First-principles data

Si(Ga) (site 1 of 3) in Sc2In3Ga3N8 [P3m1] (1 in 12) was studied in optB88-vdW (remark: doubtful: it includes the strain energy of another functional's geometry), where its substitutional energy equals -0.65 eV.